Calculated properties

When a Zn atom (with a share of the trapped electrons; neighbours O at 1.94, 2.14 and 2.19 Å; nearest metal In at 2.58 Å; 3.68 Å from the defect) at interstitial H (charge -1; as a hydroxyl; nearest metals Ga at 2.5 Å, Ga at 2.5 Å, Zn at 2.6 Å, Zn at 3.0 Å and In at 3.3 Å) in am-InGaZnO₄ is calculated with r2SCAN ΔSCF (remark: not checked against measurements; a learned potential made the glass; it may ionize in a larger cell; metals trap two of the electrons, and in HSE06 such forms are almost never as stable as charge +1; includes a lasting rearrangement of the glass; without the cell's charged background, about 0.2 eV higher per unit of positive charge), the core-electron binding energy shift ΔCEBE of Zn 2p from the Zn mean in the defect-free film is -0.40 eV.